Simulation summary

SCAN gives the (110) chalcopyrite CdSiSb2 surface (9.0 Å film) (remark: doubtful: it includes the strain energy of another functional's geometry) a surface energy of 0.54 J/m2.
BEEF-vdW predicts that the (100) surface of Ga3N2P (Imm2) (6.8 Å film) (remark: doubtful: it includes the strain energy of another functional's geometry) has a surface energy of 0.98 J/m2.
hybrid DFT (HSE06) predicts that the (110) surface plane of Ta-Nb-Cr-Ru compound TaNbCrRu (P4mm, no. 99) (4.4 Å film) (remark: doubtful: it includes the strain energy of another functional's geometry) has a surface energy of 2.55 J/m2.
DFT-PBEsol predicts that the (110) surface of Y4N2STe2 (C2/m) (11.1 Å film) has a surface energy of 0.80 J/m2.
PET-OMat-S (machine-learned potential) gives the (100) surface plane of Ti3Sn2N5 (titanium tin nitride) (C2/m, no. 12) (10.0 Å film) a surface energy of -0.61 J/m2.
DFT (r2SCAN) gives the (010) surface of Y6AsSe5 (C2/m) (12.1 Å film) a surface energy of 0.91 J/m2.
DFT (LDA) gives the (11-20) surface plane of AgSn2Sb (silver tin antimonide) (R-3m, no. 166) (6.3 Å film) (remark: doubtful: it includes the strain energy of another functional's geometry) a surface energy of 0.63 J/m2.
DFT-PBEsol predicts that the (110) surface plane of Mg-Pd-Al compound MgPd5Al4 (P4/mmm, no. 123) (8.6 Å film) has a surface energy of 1.39 J/m2.